Computed values

- diamond cubic Si (space group Fd-3m), S on Si's site next to a vacancy of Si, charge -1, spin 1/2, about Cs symmetry, nucleus: Si with 4 Si at 2.36 to 2.37 Å, 4.06 Å from the atom with the most spin, mean of 2 alike: r2SCAN on HSE06 geometries (remark: sensitive to the k-mesh; rough, as it's sensitive to the k-mesh; the isotropic part lacks core polarization) A_iso(²⁹Si) -16.1 MHz, ²⁹Si anisotropic HFCC A_aniso (A∥ = A_iso + 2A_aniso) -2.20 MHz
- 4H-SiC, pair made of a boron substitutional on silicon and an oxygen interstitial (B_Si–Oᵢ), 4H polytype, charge 0, spin 1/2, on the hexagonal site of Si, about C1 symmetry, nucleus: Si with 4 C at 1.86 to 1.91 Å, 1.86 Å from the atom with the most spin: r2SCAN on HSE06 geometries (remark: the isotropic part lacks core polarization) A_iso(²⁹Si) 24.3 MHz, ²⁹Si anisotropic HFCC A_aniso (A∥ = A_iso + 2A_aniso) 0.85 MHz
- alpha-quartz SiO2 (space group P3221), N on O's site next to interstitial H, charge -1, spin 1/2, about C1 symmetry, nucleus: Si with 4 O at 1.66 to 1.70 Å, 2.29 Å from the atom with the most spin: PBEsol on HSE06 geometries (remark: this charge is never the stable one; the isotropic part lacks core polarization) A_iso(²⁹Si) -534 MHz, ²⁹Si anisotropic HFCC A_aniso (A∥ = A_iso + 2A_aniso) -24.9 MHz